Computed values

orthorhombic CdIr9Mg2 [Imm2, orthorhombic] | MACE-MPA-0 (machine-learned potential) | shear modulus (Hill average): 94.00 GPa | Young's modulus (Hill average): 249.2 GPa | highest zone-centre vibration of the computed cell: 325.7 cm⁻¹ | energy of mixing from MgIr3 and CdIr3 in the Imm2 structure: -1.629 meV/atom | Poisson's ratio (Hill average): 0.326 | longitudinal speed of sound in a polycrystal: 4.555 km/s
orthorhombic CdCu2Se2SiTe2 [Fmm2, orthorhombic] | LDA | shear modulus (Hill average): 25.61 GPa | Young's modulus (Hill average): 68.24 GPa | Poisson's ratio (Hill average): 0.333 | longitudinal speed of sound in a polycrystal: 4.142 km/s | transverse speed of sound in a polycrystal: 2.075 km/s
trigonal BaBi2CaLi2 [P-3m1, trigonal] | vdW-DF3-opt2 | shear modulus (Hill average): 26.19 GPa | Young's modulus (Hill average): 61.91 GPa | elastic constant C11: 72.21 GPa | elastic constant C12: 13.30 GPa | elastic constant C13: 16.93 GPa
hexagonal NbNi2 [P6/mmm, hexagonal] | MACE-MPA-0 (machine-learned potential) | shear modulus (Hill average): 67.01 GPa | Young's modulus (Hill average): 181.8 GPa | elastic constant C11: 311.8 GPa | elastic constant C12: 171.8 GPa | elastic constant C13: 136.8 GPa | elastic constant C33: 394.7 GPa
monoclinic Al4Bi4GaInP2 [Cm, monoclinic] | PBEsol | shear modulus (Hill average): 26.36 GPa | Young's modulus (Hill average): 67.45 GPa | Poisson's ratio (Hill average): 0.279 | longitudinal speed of sound in a polycrystal: 3.852 km/s | transverse speed of sound in a polycrystal: 2.131 km/s | elastic Debye temperature: 231.8 K
orthorhombic V5Zn [Cmmm, orthorhombic] | PET-MAD-S 1.6 (machine-learned potential) | shear modulus (Hill average): 42.48 GPa | Young's modulus (Hill average): 116.2 GPa | Poisson's ratio (Hill average): 0.368 | longitudinal speed of sound in a polycrystal: 5.535 km/s | transverse speed of sound in a polycrystal: 2.528 km/s | elastic Debye temperature: 357.8 K
AgInGa4TeS3Se4 [Cm] | SevenNet-0 (machine-learned potential) | shear modulus (Hill average): 13.32 GPa | Young's modulus (Hill average): 34.89 GPa | highest zone-centre vibration of the computed cell: 269.6 cm⁻¹ | energy of mixing from AgInGa4S4Se4 and AgInGa4Te4Se4 in the P-42m structure: -0.823 meV/atom | Poisson's ratio (Hill average): 0.310 | longitudinal speed of sound in a polycrystal: 3.189 km/s
monoclinic AlCu2Mo [P2/m, monoclinic] | SevenNet-l3i5 (machine-learned potential) | shear modulus (Hill average): 48.52 GPa | Young's modulus (Hill average): 131.0 GPa | Poisson's ratio (Hill average): 0.350 | longitudinal speed of sound in a polycrystal: 5.299 km/s | transverse speed of sound in a polycrystal: 2.546 km/s | elastic Debye temperature: 354.8 K
MnOsSi4 [P4/mmm] | MACE-MPA-0 (machine-learned potential) | shear modulus (Hill average): 112.0 GPa | Young's modulus (Hill average): 283.2 GPa | elastic constant C11: 347.3 GPa | elastic constant C12: 111.0 GPa | elastic constant C13: 123.7 GPa | elastic constant C33: 393.6 GPa
tetragonal NbNiPdTa [P4mm, tetragonal] | PET-OMat-S (machine-learned potential) | shear modulus (Hill average): 53.04 GPa | Young's modulus (Hill average): 145.4 GPa | elastic constant C11: 223.4 GPa | elastic constant C12: 199.1 GPa | elastic constant C13: 148.8 GPa | elastic constant C33: 253.9 GPa
LaMn2O6 [P-31m] | SevenNet-0 (machine-learned potential) | shear modulus (Hill average): 43.39 GPa | Young's modulus (Hill average): 116.2 GPa | elastic constant C11: 201.8 GPa | elastic constant C12: 100.8 GPa | elastic constant C13: 84.63 GPa | elastic constant C33: 151.6 GPa
cubic Ca2CuSi [Fm-3m, cubic] | PET-OMAD-S (machine-learned potential) | shear modulus (Hill average): 22.09 GPa | Young's modulus (Hill average): 57.60 GPa | elastic constant C11: 58.94 GPa | elastic constant C12: 44.00 GPa | elastic constant C44: 43.85 GPa | Poisson's ratio (Hill average): 0.304
WAlO4 [C2/m] | r2SCAN | shear modulus (Hill average): 154.1 GPa | Young's modulus (Hill average): 387.9 GPa | Poisson's ratio (Hill average): 0.259 | longitudinal speed of sound in a polycrystal: 7.864 km/s | transverse speed of sound in a polycrystal: 4.486 km/s
Ag4Ge2S4TeSe [Cm] | PET-OMat-S (machine-learned potential) | shear modulus (Hill average): 14.21 GPa | Young's modulus (Hill average): 38.75 GPa | highest zone-centre vibration of the computed cell: 374.5 cm⁻¹ | energy of mixing from Ag2GeS2Se and Ag2GeS2Te in the Cmc21 structure: 2.827 meV/atom | Poisson's ratio (Hill average): 0.363 | longitudinal speed of sound in a polycrystal: 3.623 km/s
trigonal AgBiF6Hg [P3, trigonal] | SevenNet-l3i5 (machine-learned potential) | shear modulus (Hill average): 14.73 GPa | Young's modulus (Hill average): 41.56 GPa | elastic constant C11: 93.40 GPa | elastic constant C12: 64.28 GPa | elastic constant C13: 69.38 GPa | elastic constant C33: 106.8 GPa
tetragonal GaIn2PSb2 [I-4m2, tetragonal] | PBEsol | shear modulus (Hill average): 26.74 GPa | Young's modulus (Hill average): 68.51 GPa | elastic constant C11: 92.76 GPa | elastic constant C12: 23.44 GPa | elastic constant C13: 39.82 GPa | elastic constant C33: 77.36 GPa
In2Ga2AlAs5 [R3m] | PBEsol | shear modulus (Hill average): 33.32 GPa | Young's modulus (Hill average): 84.90 GPa | elastic constant C11: 111.7 GPa | elastic constant C12: 40.47 GPa | elastic constant C13: 33.90 GPa | elastic constant C33: 123.9 GPa
trigonal Al2C4TiV5 [P3m1, trigonal] | PET-OMAD-S (machine-learned potential) | shear modulus (Hill average): 127.8 GPa | Young's modulus (Hill average): 311.3 GPa | elastic constant C11: 345.4 GPa | elastic constant C12: 94.35 GPa | elastic constant C13: 112.9 GPa | elastic constant C33: 321.2 GPa
tetragonal GePbS4 [I-4, tetragonal] | PBEsol | shear modulus (Hill average): 7.91 GPa | Young's modulus (Hill average): 19.86 GPa | elastic constant C11: 24.34 GPa | elastic constant C12: 1.39 GPa | elastic constant C13: 17.85 GPa
monoclinic Ge3Te8Ti [P2, monoclinic] | MACE-MPA-0 (machine-learned potential) | shear modulus (Hill average): 9.79 GPa | Young's modulus (Hill average): 26.61 GPa | highest zone-centre vibration of the computed cell: 173.7 cm⁻¹ | Poisson's ratio (Hill average): 0.359 | longitudinal speed of sound in a polycrystal: 2.734 km/s | transverse speed of sound in a polycrystal: 1.281 km/s
Zn8PdPt [P4/m] | MACE-MPA-0 (machine-learned potential) | shear modulus (Hill average): 35.21 GPa | Young's modulus (Hill average): 94.53 GPa | elastic constant C11: 137.3 GPa | elastic constant C12: 76.54 GPa | elastic constant C13: 85.46 GPa | elastic constant C33: 129.9 GPa
tetragonal Mg5SeZn [P4/mmm, tetragonal] | SevenNet-l3i5 (machine-learned potential) | shear modulus (Hill average): 12.89 GPa | Young's modulus (Hill average): 35.37 GPa | elastic constant C11: 56.22 GPa | elastic constant C12: 40.90 GPa | elastic constant C13: 36.08 GPa | elastic constant C33: 77.34 GPa
Al7P2Sb5 [R3m] | PET-MAD-S 1.6+D3(BJ) (machine-learned potential) | shear modulus (Hill average): 31.33 GPa | Young's modulus (Hill average): 79.83 GPa | elastic constant C11: 103.4 GPa | elastic constant C12: 38.14 GPa | elastic constant C13: 31.51 GPa | elastic constant C33: 121.7 GPa
ScPd2Cu [P4/mmm] | PET-OMat-S (machine-learned potential) | shear modulus (Hill average): 55.97 GPa | Young's modulus (Hill average): 147.7 GPa | elastic constant C11: 184.4 GPa | elastic constant C12: 111.6 GPa | elastic constant C13: 108.5 GPa | elastic constant C33: 204.5 GPa
Y4ScAlN6 [C2/m] | PBEsol | shear modulus (Hill average): 113.6 GPa | Young's modulus (Hill average): 281.2 GPa | highest zone-centre vibration of the computed cell: 605.8 cm⁻¹ | Poisson's ratio (Hill average): 0.237 | longitudinal speed of sound in a polycrystal: 7.768 km/s | transverse speed of sound in a polycrystal: 4.557 km/s
monoclinic Cu2MgS3SiTe [Cm, monoclinic] | PET-OMat-S (machine-learned potential) | shear modulus (Hill average): 27.05 GPa | Young's modulus (Hill average): 71.24 GPa | Poisson's ratio (Hill average): 0.317 | longitudinal speed of sound in a polycrystal: 5.022 km/s | transverse speed of sound in a polycrystal: 2.600 km/s | elastic Debye temperature: 314.5 K
tetragonal SiY2 [I4/mcm, tetragonal] | MACE-MPA-0 (machine-learned potential) | shear modulus (Hill average): 36.47 GPa | Young's modulus (Hill average): 90.29 GPa | elastic constant C11: 108.8 GPa | elastic constant C12: 37.53 GPa | elastic constant C13: 39.90 GPa | elastic constant C33: 72.67 GPa
tetragonal SiTaTi [I4/mmm, tetragonal] | PET-OMat-S (machine-learned potential) | shear modulus (Hill average): 89.78 GPa | Young's modulus (Hill average): 228.6 GPa | elastic constant C11: 242.3 GPa | elastic constant C12: 144.9 GPa | elastic constant C13: 102.9 GPa | elastic constant C33: 329.2 GPa
monoclinic CCa2Ge2Mn2 [C2/m, monoclinic] | PET-OMat-S (machine-learned potential) | shear modulus (Hill average): 42.30 GPa | Young's modulus (Hill average): 104.4 GPa | Poisson's ratio (Hill average): 0.234 | longitudinal speed of sound in a polycrystal: 5.065 km/s | transverse speed of sound in a polycrystal: 2.984 km/s | elastic Debye temperature: 380.4 K
Sr2HfAlO6 [Fm-3m] | PET-OMAD-S (machine-learned potential) | shear modulus (Hill average): 80.18 GPa | Young's modulus (Hill average): 206.3 GPa | elastic constant C11: 292.6 GPa | elastic constant C12: 95.51 GPa | elastic constant C44: 69.84 GPa | Poisson's ratio (Hill average): 0.287
rhombohedral Ir3PbSn2 [R32, rhombohedral] | PET-OMAD-S (machine-learned potential) | shear modulus (Hill average): 45.06 GPa | Young's modulus (Hill average): 123.2 GPa | highest zone-centre vibration of the computed cell: 193.0 cm⁻¹ | energy of mixing from IrSn and IrPb in the P63/mmc structure: 5.549 meV/atom | Poisson's ratio (Hill average): 0.367 | longitudinal speed of sound in a polycrystal: 3.859 km/s
KRuF6 [R-3] | HISS | shear modulus (Hill average): 4.51 GPa | Young's modulus (Hill average): 11.21 GPa | elastic constant C11: 13.29 GPa | elastic constant C12: 1.34 GPa | elastic constant C13: 6.55 GPa | elastic constant C33: 10.71 GPa